{"formula": "hydroxylated α-Al2O3(0001), with 15.3 bridging OH per nm²", "case": "ordered monolayer of the aminosilane C15H35NSi (O-H* + R-SiMe2(NMe2) → O-SiMe2R* + HNMe2, R = undecyl), 2.04 molecules per nm², 2 per cell", "xc": "r2SCAN+rVV10 on rev-vdW-DF2 geometries", "remark": "this kind of calculation missed its lab check; such changes were mostly too negative", "coating-induced vacuum level shift without band bending [eV]": 0.31}
{"formula": "(110) face of bare tungsten", "case": "ordered monolayer of the phosphonic acid C4H11O3P (R-PO(OH)2 → RPO3* + H2, R = butyl), 3.54 molecules per nm², 1 per cell", "xc": "BEEF-vdW on rev-vdW-DF2 geometries", "remark": "this kind of calculation missed its lab check; such changes were mostly too negative", "ΔWF upon coating [eV]": -1.43}
{"formula": "(100) face of bare copper", "case": "ordered monolayer of the phosphonic acid C4H11O3P (R-PO(OH)2 → RPO3* + H2, R = butyl), 5.26 molecules per nm², 2 per cell", "xc": "optB88-vdW on rev-vdW-DF2 geometries", "remark": "this kind of calculation missed its lab check; such changes were mostly too negative; noisy by about 0.05 eV", "ΔWF upon coating [eV]": 0.44}
{"formula": "bare Ta(110)", "case": "ordered monolayer of the carboxylic acid C19H38O2 (R-COOH → RCOO* + ½ H2, R = octadecyl), 4.35 molecules per nm², 1 per cell", "xc": "r2SCAN+rVV10 on rev-vdW-DF2 geometries", "remark": "this kind of calculation missed its lab check; such changes were mostly too negative; a carboxylate has bent over, and binds through its carbon too", "ΔWF upon coating [eV]": -1.78}
{"formula": "(0001) face of bare ruthenium", "case": "ordered monolayer of the alkyne C8H6 (R-C≡CH → RCC* + ½ H2, R = phenyl), 4.54 molecules per nm², 2 per cell", "xc": "BEEF-vdW on rev-vdW-DF2 geometries", "remark": "this kind of calculation missed its lab check; such changes were mostly too negative", "ΔWF upon coating [eV]": -1.11}
{"formula": "bare Mo(110)", "case": "ordered monolayer of the phosphonic acid C4H11O3P (R-PO(OH)2 → RPO3H* + ½ H2, R = butyl), 4.09 molecules per nm², 2 per cell", "xc": "r2SCAN+rVV10 on rev-vdW-DF2 geometries", "remark": "this kind of calculation missed its lab check; such changes were mostly too negative", "ΔWF upon coating [eV]": -2.70}
{"formula": "pristine (001) facet of monoclinic-phase HfO2", "case": "ordered monolayer of the thiol C11H24OS (R-SH → RS* + H*, R = 11-hydroxyundecyl, H* on a surface anion), 3.79 molecules per nm², 1 per cell", "xc": "r2SCAN+rVV10 on rev-vdW-DF2 geometries", "remark": "this kind of calculation missed its lab check; such changes were mostly too negative", "coating-induced vacuum level shift without band bending [eV]": -0.96}
{"formula": "pristine anatase TiO2(101)", "case": "ordered monolayer of the thiol C11H22S (R-SH → RS* + H*, R = undec-10-enyl, H* on a surface anion), 5.17 molecules per nm², 2 per cell", "xc": "BEEF-vdW on rev-vdW-DF2 geometries", "remark": "this kind of calculation missed its lab check; such changes were mostly too negative; protons moved, so the layer isn't quite the equation's product", "coating-induced vacuum level shift without band bending [eV]": -1.01}
{"formula": "(101)-oriented α-cristobalite SiO2 with 4.9 × 10¹⁴ single ≡Si-OH groups per cm²", "case": "ordered monolayer of the silanetriol C11H24O3Si (O-H* + R-Si(OH)3 → O-Si(OH)2R* + H2O, R = undec-10-enyl), 4.9 molecules per nm², 2 per cell", "xc": "rev-vdW-DF2", "remark": "this kind of calculation missed its lab check; such changes were mostly too negative; the silanes aren't cross-linked", "coating-induced vacuum level shift without band bending [eV]": 0.26}
{"formula": "unfunctionalized Cu2O(111)", "case": "ordered monolayer of the carboxylic acid C11H5F17O2 (R-COOH → RCOO* + H*, R = 1H,1H,2H,2H-perfluorodecyl, H* on a surface anion), 2.15 molecules per nm², 2 per cell", "xc": "optB88-vdW on rev-vdW-DF2 geometries", "remark": "this kind of calculation missed its lab check; such changes were mostly too negative; a non-stoichiometric surface may be more stable; protons moved, so the layer isn't quite the equation's product; includes a rearrangement of the surface", "coating-induced vacuum level shift without band bending [eV]": 0.04}
{"formula": "(111) face of bare platinum", "case": "ordered monolayer of the thiol C18H38S (R-SH → RS* + ½ H2, R = octadecyl), 4.28 molecules per nm², 2 per cell", "xc": "BEEF-vdW on rev-vdW-DF2 geometries", "remark": "this kind of calculation missed its lab check; such changes were mostly too negative", "ΔWF upon coating [eV]": -2.09}
{"formula": "Si(100)-(2×1):H with one H per dimer Si", "case": "ordered monolayer of the alkyne C12H5F17 (Si-H* + R-C≡CH → Si-CH=CHR*, R = 1H,1H,2H,2H-perfluorodecyl), 3.38 molecules per nm², 2 per cell", "xc": "BEEF-vdW on rev-vdW-DF2 geometries", "remark": "this kind of calculation missed its lab check; such changes were mostly too negative", "coating-induced vacuum level shift without band bending [eV]": 0.83}